Formula  Space group  System  Theory  Result
PtZrSe2S2  R-3m  -  HSE  calculated bandgap 0.9 eV
HfPdGa  P-62c  -  r²SCAN  Pd d-band centre (occupied states only) -4.20 eV
Li4Mo3O11  No. 5  no spin  r²SCAN  mean atomic volume 15 Å^3/atom
Cs2MgBr4  No. 139  -  HSEsol  calculated lowest direct bandgap 5.19 eV; mass per unit volume 4.04 g cm⁻³; energy above the convex hull of competing phases 4 meV/atom
ZrNI (zirconium nitride iodide)  No. 14  -  HSE  calculated lowest direct bandgap 2.48 eV
TiPdAs  No. 189  -  r²SCAN  mass per unit volume 8.02 g cm⁻³; energy above the convex hull of competing phases 31 meV/atom; cohesive energy of the solid 4.67 eV atom⁻¹; density of states at the Fermi level 0.13 per eV per atom
TaNi2Si2  I4/mmm  -  r²SCAN+rVV10  mass per unit volume 9.37 g cm⁻³; energy above the convex hull of competing phases 105 meV/atom; cohesive energy of the solid 6.09 eV atom⁻¹; density of states at the Fermi level 0.44 per eV per atom
Tl2TiCl6  Fm-3m  -  HSE  calculated bandgap 3.0 eV
FeVMoO7  No. 9  -  r²SCAN+U  net magnetization 0.0 Bohr magnetons per atom
NaB2F7  Pc  -  HSE  calculated bandgap 10.5 eV
C5H2N2Cl6  No. 5  -  r²SCAN+D4  net magnetization 0.0 Bohr magnetons per atom
Na3ScZrSe5  No. 8  -  HSE  calculated lowest direct bandgap 1.60 eV